compound	case	method	Bader charge of the Ge atom in charge state +2 [e]	Bader charge of the Ge atom in charge state -2 [e]
zinc-blende CdTe	substitutional germanium impurity at the tellurium site	r2SCAN+rVV10	0.15	-0.44